Computed values

Within HSE06, Ag₅VO₄F₂ (space group Amm2, no. 38) is found to have a theoretical smallest direct band-gap energy E_g,dir of 2.33 eV and a theoretical energy gap including spin-orbit interaction of 1.97 eV.
Within HSE06, RbGdP₂S₆ (space group P1̄, no. 2) is found to have a theoretical smallest direct band-gap energy E_g,dir of 3.49 eV.
RbTl₂V₃F₁₂ (space group R3̄m, no. 166) was studied in HSE06, where its theoretical smallest direct band-gap energy E_g,dir equals 3.16 eV and its theoretical energy gap including spin-orbit interaction equals 3.15 eV.
Within HSE06, NaSr3RuO6 (space group R-3c) is found to have a theoretical smallest direct band-gap energy E_g,dir of 2.93 eV.
GaVI₄ (space group P2/m, no. 10) was studied in HSE06, where its theoretical smallest direct band-gap energy E_g,dir equals 0.78 eV.
Within HSE06, Pu2H2I3Br (space group P3m1) is found to have a theoretical smallest direct band-gap energy E_g,dir of 2.90 eV.
CsCdUTe₃ (space group Cmcm, no. 63) was studied in r2SCAN+rVV10, where its theoretical smallest direct band-gap energy E_g,dir equals 0.56 eV and its theoretical energy gap including spin-orbit interaction equals 0.39 eV.
Within GW (G₀W₀@r2SCAN), α-SrSiO₃ (space group C2/c, no. 15) is found to have a theoretical smallest direct band-gap energy E_g,dir of 7.90 eV, a quasi-particle pole strength at the valence band top of 0.80, a quasiparticle weight at the conduction band minimum of 0.87, a theoretical energy gap including spin-orbit interaction of 7.85 eV and a theoretical spin-orbit-corrected direct band-gap energy of 7.90 eV.